Simulation summary

Crystal & Space group & Case & Method & Remark & Result & experiment \\
\hline
Nb$_{3}$MoC$_{4}$ & R$\bar{3}$m & - & HSE06 & - & DOS within ~0.2 eV of E$_{F}$ 0.308 states/eV per atom & - \\
C$_{7}$H$_{9}$NO$_{2}$S & P1 & at p = 2 GPa & GW (G₀W₀@PBE) & - & calculated band gap 6.2 eV & - \\
C$_{52}$H$_{32}$N$_{6}$ & P$\bar{1}$ & - & SevenNet-0+D3(BJ) (machine-learned potential) & without LO-TO splitting & highest Γ-point phonon frequency 3190 cm⁻¹ & - \\
BaVO$_{2}$H & P4/mmm & - & MACE-MPA-0 (machine-learned potential) & without LO-TO splitting & highest Γ-point phonon frequency 885 cm⁻¹ & - \\
NiPSiO & Pmc21 & - & PBEsol & - & calculated band gap 0.0 eV & - \\
MgMnSe2 & P4/mmm & at 5 GPa & MACE-MPA-0 (machine-learned potential) & not the ground state & mean atomic volume 19 A^3/atom & - \\
Au6In2Bi & C2/m & - & r2SCAN & - & ρ 14.66 g/cc; avg. NN distance r$_{NN}$ 2.814 angstrom; a-axis length 5.008 angstrom; lattice constant b 16.55 angstrom; lattice parameter c 4.966 angstrom; angle between the a and c axes of the conventional cell 116.8 deg & - \\
Cu3Al2GaSe6 & C2 & - & r2SCAN+D3(BJ) & - & mean atomic volume 21 A^3/atom & - \\
Ta$_{3}$W$_{3}$Mo$_{2}$ & Cmm2 & - & LDA & - & mean atomic volume 16 A^3/atom & - \\
TaMoCo$_{3}$Al$_{3}$ & Pmm2 & - & r2SCAN & doubtful & enthalpy of formation -0.2 eV per atom & - \\
MoRu$_{5}$Si$_{4}$ & P4/mmm & - & HSE06 & without LO-TO splitting & highest Γ-point phonon frequency 480 cm⁻¹ & - \\
MnV5Cr2 & I4/mmm & - & SevenNet-l3i5 (machine-learned potential) & - & incompressibility 221 GPa & - \\
delafossite copper aluminum oxide & R$\bar{3}$m & uniaxial [0001] strain of +2% & r2SCAN0 & - & calculated E$_{g}$^dir 4.989 eV & - \\
Ta$_{5}$W$_{2}$ & C2/m & - & HSE06 & - & Debye temperature from elastic constants 293.1 K & - \\
FePdNi & I4mm & - & HISS & doubtful: it relaxed to a cell whose proportions differ from the given one's by over 8% & DOS within ~0.2 eV of E$_{F}$ 0.250 states/eV per atom; degree of spin polarisation around E$_{F}$ -25.21 %; maximum spin magnetic moment on a single atom 3.525 μ_B; relative total energy (C2/m phase taken as zero) 27.33 meV per atom & - \\
barium sulfide (BaS) & P6$_{3}$/mmc & - & LDA & - & incompressibility 49 GPa & BaS (Fm-3m): bulk modulus = 55.6 GPa \\
Cd2Hg2SeTe3 & P1 & - & PBEsol & - & configurational energy (Amm2 ordering taken as zero) 2.524 meV per atom & - \\
Ba$_{3}$Sr$_{3}$Zn$_{2}$CdIn$_{3}$ & Imm2 & - & r2SCAN+D3(BJ) & - & enthalpy of formation -0.4 eV per atom & - \\
YSc$_{3}$Pd$_{8}$Cu$_{4}$ & Immm & uniaxial [001] strain of -0.75% & r2SCAN & - & DOS within ~0.4 eV of E$_{F}$ 0.307 states/eV per atom; strain energy 0.450 meV per atom; tension-positive uniaxial stress -1.059 GPa & - \\
Ag$_{3}$NbSe$_{2}$Te$_{2}$ & Fmm2 & - & r2SCAN+rVV10+SOC & - & mean atomic volume 26 A^3/atom & - \\
CsUAuS$_{3}$ & Cmcm & - & PBEsol & - & enthalpy of formation -1.1 eV per atom & - \\
ZrTaPd$_{8}$ & Cmmm & - & r2SCAN & - & ρ 11.80 g/cc; avg. NN distance r$_{NN}$ 2.789 angstrom; a-axis length 4.031 angstrom; lattice constant b 19.43 angstrom; lattice parameter c 4.038 angstrom; average distance from the Pd site to its 12 nearest neighbors 2.817 angstrom & - \\
Ti$_{5}$BSn$_{3}$ & P6$_{3}$/mcm & - & PBEsol & - & enthalpy of formation -0.6 eV per atom & - \\
PtCu$_{6}$Al$_{7}$ & P2/m & - & r2SCAN & - & DOS within ~0.4 eV of E$_{F}$ 0.250 states/eV per atom & - \\